Calculated properties

At the r2SCAN level, Au at a Σ = 13 (320)[001] symmetric tilt GB in face-centred cubic Cu (Cu substitutional site, 1.7 Å off the boundary plane, 1 solute/0.69 nm²) (remark: this method missed its lab check) shows a ΔE_seg (bulk Cu substitutional reference, negative = exothermic segregation) of -0.27 eV.